{"compound": "B2 Co3 Mo1", "space_group": "P6/mmm", "system": "in the NbCo3B2 lattice", "method": "vdW-DF2", "largest on-site spin moment [μ_B]": 0.000}
{"compound": "VPt3Se6Te2", "space_group": "P3m1", "system": "-1% uniaxial strain along [11-20]", "method": "HSE06+D3(BJ)", "largest on-site spin moment [μ_B]": 1.942}
{"compound": "Cl6 Co1 K1 Y1", "space_group": "P312", "method": "BEEF-vdW", "largest on-site spin moment [μ_B]": 2.533}
{"compound": "Ir1 Mo1 O6 Ru1", "space_group": "P-3m1", "system": "external pressure of 6 GPa", "method": "HSE06", "largest on-site spin moment [μ_B]": 1.805}
{"compound": "RbMnCl3", "space_group": "P4/mbm", "system": "spins parallel", "method": "PBEsol+U", "largest on-site spin moment [μ_B]": 4.609, "observed": "RbMnCl3 (phase not stated): ordered moment 4.2 μB (for Mn, 4.2 K, from (102) magnetic line, neutron diffraction)"}
{"compound": "Br3 H4 N1 Ni1", "space_group": "P63", "method": "HSE06", "largest on-site spin moment [μ_B]": 1.607}
{"compound": "Cl3 Co1 Tl1", "space_group": "P63/mmc", "system": "++−− spin pattern", "method": "PBEsol", "largest on-site spin moment [μ_B]": 2.349, "E − E(parallel-spin start) [meV per Co atom]": 28.92, "electronic DOS in a window of about ±0.4 eV centered on the Fermi energy [states/eV per atom]": 0.748}
{"compound": "Ba1 Mn1 O6 W1", "space_group": "P312", "method": "PBEsol+SOC", "largest on-site spin moment [μ_B]": 2.715, "largest orbital moment magnitude on any atom [μ_B]": 0.024}
{"compound": "Cs2 F4 O2 Pu1", "space_group": "C2/m", "method": "PBEsol", "largest on-site spin moment [μ_B]": 2.232}
{"compound": "Rb2NiF5", "space_group": "P4/mmm", "system": "spins alternating (110) planes", "method": "HSE06", "largest on-site spin moment [μ_B]": 0.930}
{"compound": "BaV3O8", "space_group": "C2/m", "system": "on the lattice of CaV3O8", "method": "r2SCAN", "largest on-site spin moment [μ_B]": 0.897}
{"compound": "V2SnPt2Te10", "space_group": "Cm", "method": "HSE06+D3(BJ)", "largest on-site spin moment [μ_B]": 2.152}